formula & space group & theory & result \\
\hline
Co4Y3Si4 & No. 71 & DFT-r2SCAN & average Bader charge of Y 1.71 e; average Bader charge of Co -0.77 e; average Bader charge of Si -0.51 e \\
Ca3Mg3Zn8 & Immm & DFT-r2SCAN & average Bader charge of Ca 1.36 e; average Bader charge of Mg 1.06 e; average Bader charge of Zn -0.91 e \\
Pd6Y5 & No. 65 & DFT-r2SCAN & average Bader charge of Y 1.69 e; average Bader charge of Pd -1.41 e \\
BaPtBi & C2/m & r²SCAN+rVV10 & average Bader charge of Ba 1.30 e; average Bader charge of Pt -0.90 e; average Bader charge of Bi -0.40 e \\